First-principles data

* TiMo$_{2}$C$_{2}$(131) surface [No. 15]: r2SCAN+rVV10 work function Φ 4.17 eV
* Li$_{2}$Mg$_{6}$Al(001) surface [No. 69]: r2SCAN meta-GGA work function Φ 3.86 eV
* AuCu3-type LuPt$_{3}$(111) surface: r2SCAN meta-GGA work function Φ 4.59 eV
* fcc strontium(111) surface: vdW-DF3-opt2 work function Φ 2.79 eV; vs measured: Sr (Fm-3m): work function = 2.74 eV (approximate, photoelectric threshold)
* La$_{3}$Ni(001) surface [No. 62]: r2SCAN meta-GGA work function Φ 2.94 eV
* C14 Laves phase ZrTc$_{2}$(11$\bar{2}$0) surface: DFT (PBEsol) work function Φ 4.34 eV
* AcTiO$_{3}$(100) surface [No. 221]: r2SCAN+rVV10 work function Φ 2.34 eV
* ScMoSi [P-62m], (10-12) surface: r2SCAN meta-GGA work function Φ 3.50 eV
* Cu3Au-type Pt$_{3}$Zn(211) surface: r2SCAN meta-GGA work function Φ 5.13 eV
* MnFe$_{2}$Sn$_{3}$(010) surface [No. 65]: r2SCAN meta-GGA work function Φ 4.36 eV
* TaMo4Si3 [I4/mcm], (321) surface: r2SCAN meta-GGA work function Φ 4.32 eV
* AuCu3-type lanthanum tristannide(111) surface: r2SCAN meta-GGA work function Φ 3.61 eV
* ZrTi2Ga5 [I4/mmm], (101) surface: r2SCAN meta-GGA work function Φ 4.29 eV
* RbCuTe$_{2}$(110) surface [No. 129]: r2SCAN+rVV10 work function Φ 4.15 eV
* diplatinum silicide (Pt$_{2}$Si) [No. 139], (001) facet: r2SCAN+rVV10 work function Φ 5.11 eV; vs measured: Pt2Si (I4/mmm): work function = 5.6 eV (approximate mid-value of reported values)
* MnSn$_{2}$Te$_{4}$(0001) surface [No. 166]: r2SCAN+rVV10 work function Φ 4.96 eV